{"compound": "shorted thin-film capacitor of wurtzite-structured Al0.67Sc0.33N(0001) with Ti-terminated TiN(111) as top and bottom electrodes", "system": "8 cation planes thick, ordered alloy with zigzag chains of the rarer cation, rock-salt TiN strained to fit the film, abrupt single-domain model, with Al in place of all the outermost cations at its top interface, polarized away from the top interface, at the interface that the polarization points away from", "method": "r2SCAN+rVV10", "remark": "not checked against measurements; the electrode is strained by up to 5.6%", "number of contacts from film N to electrode Ti, normalized by interface area [per nm²]": 25.3, "shortest distance from a film nitrogen atom to an electrode titanium atom [Å]": 2.18, "mean contact distance between the film's nitrogen and the electrode's titanium atoms [Å]": 2.33, "number of contacts from film Al to electrode Ti, normalized by interface area [per nm²]": 21.7, "shortest distance from a film aluminum atom to an electrode titanium atom [Å]": 2.59, "mean contact distance between the film's aluminum and the electrode's titanium atoms [Å]": 2.81}